First-principles data

At the HSEsol level, triclinic Mg3Zn8InTe12 (P1) shows a volume of 29.8 Å³/atom.
At the r²SCANh level, trigonal Cd2TeS (P3m1) shows a net moment of 0.00 μB/atom.